## Eu₂Te₄O₁₁ (C2/c)
DFT-r2SCAN results
electron density of states mass: 21 m_e
effective density of conduction states at 300 K: 2.5e+21 per cm³
distance to the next conduction band of its spin: 0.00 eV
distance to the conduction bottom of the other spin: 3.44 eV
hole mass: 3.8 m_e
hole density of states mass: 2.3 m_e

## Tl2Mg(SO4)2·6H2O (P21/c)
DFT-r2SCAN results
electron density of states mass: 1.1 m_e
effective density of conduction states at 300 K: 2.8e+19 per cm³
distance to the next conduction band: 0.04 eV
hole mass: 6.7 m_e
hole density of states mass: 7.7 m_e
effective density of valence states at 300 K: 5.3e+20 per cm³